Calculated properties

Zr2MnIr2CuAl2 in P-4m2 was studied in PBEsol, where its theoretical density equals 10.26 g/cm^3, its mean NN distance equals 2.677 Å, its a equals 4.372 Å, its c lattice constant equals 6.262 Å and its average Cu-site bond length (8 nearest neighbors) equals 2.707 Å.
Within PBEsol, Fe6CoPt2Rh in P4mm is found to have a theoretical density of 11.95 g/cm^3, a mean NN distance of 2.517 Å, an a of 2.733 Å, a c lattice constant of 16.50 Å and an average Rh-site bond length (13 nearest neighbors) of 2.667 Å.
Within HSE06, Pb5MgSe6 in C2/m is found to have a theoretical density of 7.596 g/cm^3, a mean NN distance of 2.903 Å, an a of 7.451 Å, a unit cell dimension b of 12.84 Å, a c lattice constant of 7.439 Å and a conventional-cell β of 109.5 degrees.
Ca5O4Se in C2/m was studied in r2SCAN, where its theoretical density equals 3.378 g/cm^3, its mean NN distance equals 2.406 Å, its a equals 11.49 Å, its unit cell dimension b equals 3.511 Å, its c lattice constant equals 9.313 Å and its conventional-cell β equals 116.0 degrees.
Ti6AlGaN2 in Amm2 was studied in r2SCAN, where its theoretical density equals 4.987 g/cm^3, its mean NN distance equals 2.207 Å, its a equals 8.339 Å, its unit cell dimension b equals 3.082 Å, its c lattice constant equals 10.67 Å and its average Ti-site bond length (2 nearest neighbors) equals 2.088 Å.
AlB2-type BaGa2 in P6/mmm was studied in r2SCAN, where its theoretical density equals 5.307 g/cm^3, its mean NN distance equals 2.902 Å, its a equals 4.405 Å, its c lattice constant equals 5.154 Å and its average Ga-site bond length (3 nearest neighbors) equals 2.543 Å. In the lab, it shows a = 4.432, c = 5.064 Å (AlB2 type).
ZrTaSi in P-62m was studied in r2SCAN, where its theoretical density equals 9.282 g/cm^3, its mean NN distance equals 2.689 Å, its a equals 7.041 Å, its c lattice constant equals 3.753 Å and its average Ta-site bond length (12 nearest neighbors) equals 2.937 Å.
Hf3TaBi2As2 in P3m1 was studied in r2SCAN, where its theoretical density equals 12.16 g/cm^3, its mean NN distance equals 2.712 Å, its a equals 3.938 Å, its c lattice constant equals 13.06 Å and its average Ta-site bond length (3 nearest neighbors) equals 2.575 Å.
SrCaNI in R3m was studied in HSE06, where its theoretical density equals 4.485 g/cm^3, its mean NN distance equals 2.753 Å, its a equals 3.900 Å, its c lattice constant equals 22.65 Å and its minimum pair distance r_min around Ca sites equals 2.541 Å.
Within PBEsol, HgZnSeTe in Cc is found to have a theoretical density of 6.976 g/cm^3, a mean NN distance of 2.551 Å, an a of 8.633 Å, a unit cell dimension b of 8.630 Å, a c lattice constant of 7.387 Å and a conventional-cell β of 125.2 degrees.
Within r2SCAN, GaAlNSb in P2/m is found to have a theoretical density of 4.456 g/cm^3, a mean NN distance of 2.021 Å, an a of 6.443 Å, a unit cell dimension b of 3.159 Å, a c lattice constant of 8.618 Å and a conventional-cell β of 99.04 degrees.
Within r2SCAN, NbMoIr6 in P-6m2 is found to have a theoretical density of 19.00 g/cm^3, a mean NN distance of 2.722 Å, an a of 5.533 Å, a c lattice constant of 4.424 Å and an average Mo-site bond length (12 nearest neighbors) of 2.746 Å.